crystal  space group  system  functional  remark  result
HBr/β-Ga₂O₃(010) (reconstructed, initially bare, HBr coverage 5.1 nm⁻²)  -  1.37 nm² cell  RPBE//r²SCAN+rVV10  a rebuilt layer, which a real surface needn't reach  change in the vacuum level from the unmodified surface, with potentials aligned deep in the slab -0.41 eV
oxygen volume diffusion in crystalline fcc copper  -  -  RPBE  the same calculation in r2SCAN missed its lab check  substitutional oxygen energy relative to the most stable oxygen state there 0.21 eV; excess energy of O on an interstitial site over the most favorable O configuration there 0.00 eV
Σ9 (114)[1-10] symmetric tilt grain boundary in CsCl-type RhAl  -  -  LAK + Landauer transport  the same calculation in r2SCAN missed its lab check on pure metals' clean boundaries  resistance–area product (RA) 3.81 fΩ m²; average reflection probability R 62.4 %; Landauer conductance divided by cross-sectional area 0.1640 ×10¹⁵ S/m²
zinc orthostannate (Zn₂SnO₄)  P4₁22, No. 91  Hf at the Sn position  r2SCAN  this charge state isn't settled  r_min(Hf–O), charge state q = +1 1.98 Å; Δr(Hf) from the lattice site, q = +1 0.13 Å
gaseous Ta(NH2)4  -  name: tetraamidotantalum  PBE0-D3(BJ)//ωB97X-D3(BJ)  not checked against measurements  ionisation energy (vertical) 5.65 eV; first adiabatic ionization energy 4.94 eV
gas-phase dissociation Se(OH)(OEt)⁺ → Se(OEt)⁺ + OH  -  -  ωB97M-V//ωB97X-D3(BJ)  not checked against measurements  dissociation energy D_0 3.07 eV
Ga₂La  P6/mmm, No. 191  r2SCAN structure  r²SCAN+SOC  the lattice has imaginary phonons at 295 K in one or more functionals  vF (Fermi-surface average) 5.63 ×10⁵ m/s
H/Ge(100)-(2×1) (1 ML, one H per dimer atom)  -  Si atom (in C3H9Si; bonded to 3 C, and to Ge of the surface) of the adsorbed product of the step Ge-H* + SiMe3(NMe2) → Ge-SiMe3* + HNMe2, coverage 0.78 per nm²  PBEsol ΔSCF on r²SCAN+rVV10 geometries  its lab check passed, but had no case like this; the product may have lower forms  Si 2p3/2 binding energy (referenced to the vacuum level of the adsorbate-free surface, calibrated to one measured line) 104.52 eV
amorphous multicomponent oxide with In, Ga and Zn cations in a mole ratio of 10:1:1  -  Zn atom (bonded to 4 O; 3.73 Å from the defect) at interstitial H (charge -1; as a hydroxyl; nearest metals In at 2.6 Å, In at 2.6 Å, In at 2.6 Å, In at 2.7 Å and In at 3.4 Å)  r2SCAN  not checked against measurements; a learned potential made the glass; it may ionize in a larger cell; metals trap two of the electrons, and in HSE06 such forms are almost never as stable as charge +1; without the cell's charged background, about 0.2 eV higher per unit of positive charge; with the core hole its sign may differ  Zn 1s XPS binding energy shift (initial-state approximation) referenced to the mean of all Zn sites in the defect-free film 0.39 eV; initial-state zinc 1s core-electron binding energy minus that of the same atom without the defect -0.04 eV
gas-phase dissociative ionization e⁻ + Al(iBu)3 → Al(iBu)2 + iBu⁺ (rearranged) + 2 e⁻  -  -  ωB97M-V//ωB97X-D3(BJ)  not checked against measurements  thermodynamic energy threshold E_thr at 0 K 9.88 eV
cleavage of iodine from surface-bound SiCl₃I, with SiCl₃ and I both staying adsorbed, on C54-TiSi₂(111) terminated by silicon  -  -  r²SCAN+rVV10//rev-vdW-DF2  the same calculation in rev-vdW-DF2 missed its lab check  Ea from the adsorbed reactant 0.35 eV; transition-state level on the energy profile, with the gas-phase reactant as zero -0.12 eV
stepped (000-1) surface of 4H-SiC (bilayer step height), all other surface sites capped by H  -  reaction H(g) + Cl* → HCl(g) (abstraction by a radical) at a surface Si atom at a step's edge, a neighbouring Si bears H, 2.62 nm² cell  RPBE//r²SCAN+rVV10  r2SCAN+rVV10 missed its lab check on barriers  surface reaction barrier from the adsorbed reactant, E_act 0.22 eV; saddle-point energy relative to the separated reactants 0.30 eV; reverse activation energy from the adsorbed products 0.47 eV; maximum uphill energy along the full pathway through desorption, from any state to any later one 0.30 eV
wz-GaN:Mg,Ti with 25% Mg and 25% Ti as percentages of all cation sites  -  stress-free, one quasi-random Ga24Mg12Ti12N48 cell, lowest unconstrained path found for polarization reversal in 48 formula units  HSE06 on r²SCAN+rVV10 geometries  -  calculated band gap Eg (at the transition state) 2.69 eV
slab model of the antipolar orthorhombic Pbca HfO₂ (211) surface (free-standing, 3 cation layers)  -  indexed on a 10.0 × 5.2 × 5.0 Å cell, bare  r²SCAN+rVV10  not checked against measurements  distance between cation planes 1 and 2, counting inward from the surface (average of top and bottom faces) 2.945 Å
gas-phase dissociative electron attachment e⁻ + TMDSO → CH3SiHOSiH(CH3)2⁻ + CH3  -  parent molecule: 1,1,3,3-tetramethyldisiloxane  r²SCAN-D4//ωB97X-D3(BJ)  not checked against measurements  thermodynamic energy threshold E_thr at 0 K 2.66 eV
α-PbO₂-type TiO₂ with 2 Hf substituted for Ti per 8 formula units  -  one quasi-random cell, stress-free, space group Pc  r²SCAN+rVV10  not checked against measurements; the α-PbO2-type cell's phonons weren't tested  average bond length at the Ti sites 1.939 Å; ECoN(Ti) 5.4; average bond length at the Hf sites 2.063 Å; ECoN(Hf) 5.9
gaseous AlH2(NMe3)  -  name: dihydrido(trimethylamine)aluminium  CCSD(T)//ωB97X-D3(BJ)  not checked against measurements  ionisation energy (vertical) 6.12 eV; first adiabatic ionization energy 5.22 eV; AEA 0.26 eV; vertical electron detachment energy of the anion 0.64 eV
ordered Hf₀.₅Zr₀.₅O₂  P-1, No. 2  interstitial P atom, an ordered alloy  G0W0@r²SCAN + r²SCAN relaxation energies  a lower state may be missing; the host's gap may be too narrow; not converged with the cell's size; not checked against measurements  charge-state transition level (-/3-) referenced to the VBM 4.62 eV
IGZO (InGaZnO₄)  P2/m, No. 10  Ir at the Ga position, with its cations ordered, net spin 0 μB at charge +2 and 1 μB at charge +1  HSE06  -  generalised configuration coordinate offset ΔQ between the +2 and +1 charge states 2.90 amu^½ Å; ΔR_max between charge states +2 and +1 0.18 Å
gas-phase EI fragmentation pathway SnH₃(NCO) + e⁻ → [SnH₃]⁺ + NCO + 2e⁻  -  -  ωB97M-V//ωB97X-D3(BJ)  not checked against measurements  thermodynamic energy threshold E_thr at 0 K 11.43 eV
α-cristobalite SiO2(101) with 4.9 single silanols per nm²  -  reaction O-H* + Ni(acac)2 → O-Ni(acac)* + Hacac (first ligand exchange), 1.63 nm² cell  r²SCAN+rVV10  its electronic state is in doubt  TS distance between the H and O atoms that become bonded 1.58 Å; TS distance between the Ni and O atoms that become bonded 2.13 Å; d(O–H) at the TS (bond cleaved) 1.00 Å; R(Ni-O) in the transition-state geometry, shorter of the two bonds broken 1.82 Å; R(Ni-O) in the transition-state geometry, longer of the two bonds broken 2.32 Å; lower bound on the imaginary frequency of the transition state 129 cm-1
gas-phase dissociative ionization e⁻ + SiH2(OEt)2 → SiH2(OEt)⁺ + OEt + 2 e⁻  -  -  CCSD(T)//ωB97X-D3(BJ)  not checked against measurements; a structure keeps a stray imaginary mode  thermodynamic energy threshold E_thr at 0 K 11.97 eV
Pd2Al3  P-3m1  Pd on Al's site paired with one Al vacancy  RPBE  not checked against measurements; its lowest form is 2 × Al vacancy plus Pd interstitial  pair binding energy (> 0 is attractive) for 2 × Al vacancy and Pd interstitial 0.34 eV
interstitial H near the SiO₂/4H-SiC interfaces on both polar faces  -  7.0 Å into the 4H-SiC from interface 2, the C face, (000-1), of 4H-SiC against SiO2, bonded to 1 C + 1 Si at charge +1, bonded to 4 Si at charge -1, Fermi level at the VBM of 4H-SiC, against H2 molecules  r2SCAN  one site in one model; not checked against measurements  E_form(q = +1) 0.99 eV; E_form(q = 0) 3.03 eV; E_form(q = -1) 3.78 eV
diamond cubic Si  Fd-3m  interstitial C next to interstitial H, charge 0, C1 symmetry, local vibrational mode: the 3rd highest of 7, a bend or wag of H across its bond to C  r2SCAN  -  harmonic vibrational frequency 960 cm-1; harmonic frequency calculated in the 64-atom host supercell with one k-point 944 cm-1; vibrational frequency in the harmonic approximation with the defect's C labelled as ¹³C rather than ¹²C 957 cm-1
amorphous In-Ga mixed oxide with a molar In-to-Ga ratio of 2:1  -  In atom (bonded to 6 O; 3.73 Å from the defect) at an O vacancy (charge 0; the missing O was bonded to 4 In; nearest metals In at 1.9 Å, In at 2.1 Å, In at 2.2 Å, In at 2.6 Å and In at 3.6 Å)  r2SCAN  such values missed their lab check, which had only other elements; a learned potential made the glass; it may ionize in a larger cell  ¹¹⁵In NMR quadrupolar coupling parameter C_Q -195 MHz; ηQ 0.38
the reaction CNH* → CN* + H* on Mo(321)  -  -  optB88-vdW//rev-vdW-DF2  not checked against measurements  ΔE_rxn (species adsorbed separately) -0.81 eV
the gas-phase reaction Ti(NMe2)(OiPr)3 → Ti(NMe2)(OiPr)2 + OiPr  -  -  a collision-limit estimate on r²SCAN-D4//PBE0-D3(BJ)  not checked against measurements  log10 of an upper bound on the high-pressure rate constant in s⁻¹ at 200 °C -25.1; log10 of an upper bound on the high-pressure rate constant in s⁻¹ at 300 °C -17.1; log10 of an upper bound on the high-pressure rate constant in s⁻¹ at 400 °C -11.5
the gas-phase ion-pair formation e⁻ + RhCp(CO)(SMe2) → RhCp(SMe2)⁻ + CO⁺ + e⁻  -  -  PBE0-D3(BJ)//ωB97X-D3(BJ)  not checked against measurements  thermodynamic energy threshold E_thr at 0 K 15.81 eV
gaseous CoS2  -  name: cobalt disulfide  B2GP-PLYP-D3(BJ)//ωB97X-D3(BJ)  not checked against measurements; a ground state's spin is unsure  ionisation energy (vertical) 8.53 eV; adiabatic ionisation energy to the rearranged cation 6.97 eV; vertical electron affinity EA_v 3.80 eV; AEA 3.83 eV; vertical electron detachment energy of the anion 3.93 eV
single gallium atom substituted into the iridium lattice 3.8 Å beneath the (100) face  -  -  rev-vdW-DF2  this method missed its lab check on pure metals; the real surface reconstructs, unlike this one  formation energy of substitutional Ga at the Ir site relative to GaH₃(g) − 3/2 H₂(g) and Ir(s) -1.67 eV
wurtzite-type Al₀.₇₅Sc₀.₂₅N containing Zr at 6.25% of cation sites and charge-balancing cation vacancies at 2.08% of cation sites  -  (0001) film at +1% biaxial strain, one quasi-random Al32Sc12Zr3N48 cell, single domain  r²SCAN+rVV10  this method missed its lab check  effective piezoelectric coefficient d33,f of a clamped film along the film normal 14.57 pm/V